formula & space group & method & result \\
\hline
FeSiF6 & P-1 & r2SCAN+U & ρ 3.59 g/cm^3 \\
kyawthuite (bismuth antimonate) & - & r2SCAN & ρ 8.31 g/cm^3; E_coh per atom 4.21 eV/atom \\
CsReO2F4 & Cm & r2SCAN+rVV10 & ρ 5.04 g/cm^3; energy relative to the most stable decomposition products 10 meV per atom; E_coh per atom 4.74 eV/atom \\
Gd4C2H2Se & R-3m & r2SCAN & ρ 7.78 g/cm^3; energy relative to the most stable decomposition products 16 meV per atom; E_coh per atom 5.17 eV/atom \\